Computed values

According to transition-state theory on HSE06-D3(BJ)//r2SCAN+rVV10, the reaction O-H* + Ru(tmm)(CO)3 → O-Ru(CO)3(tmm·H)* (Ru(tmm)(CO)3 = tricarbonyl(trimethylenemethane)ruthenium) at a full inhibitor layer of butylphosphonic acid (bound by BuPO3H2 + OH* → PC4H10O3* + H2O; 0.7 per nm²) on methylated amorphous SiO₂ with 2.8 Si-CH₃/nm² and 1.4 OH/nm² (model of SiOCH) (1.45 nm² periodic slab, gas held at 10 Pa) (remark: not checked against measurements; one patch of a glass that a learned potential made; the product can fall back, so it assumes a further step that takes 1 s; the slab may have a lower form; with estimated vibrations) has a common logarithm of the net per-site reaction rate in s⁻¹ at 150 °C, competition from other reactions ignored of -14.0, a common logarithm of the net per-site reaction rate in s⁻¹ at 250 °C, competition from other reactions ignored of -13.9 and a common logarithm of the net per-site reaction rate in s⁻¹ at 350 °C, competition from other reactions ignored of -13.9. According to transition-state theory on rev-vdW-DF2//r2SCAN+rVV10, the reaction NH2* + tBuCOOH → O2CtBu* + NH3 (tBuCOOH = pivalic acid) on amorphous Si₃N₄, surface groups: 4.3 NH₂/nm² + 4.3 NH/nm² (1.16 nm² periodic slab, gas held at 10 Pa) (remark: this method missed its lab check on sticking probabilities; its edge-sharing tetrahedra may be unusually reactive; one patch of a glass that a learned potential made; the slab has a lower form) has a common logarithm of the net per-site reaction rate in s⁻¹ at 150 °C, competition from other reactions ignored of 0.9, a common logarithm of the net per-site reaction rate in s⁻¹ at 250 °C, competition from other reactions ignored of 0.6, a common logarithm of the net per-site reaction rate in s⁻¹ at 350 °C, competition from other reactions ignored of 0.4 and a common logarithm of the net per-site reaction rate in s⁻¹ at 450 °C, competition from other reactions ignored of 0.3.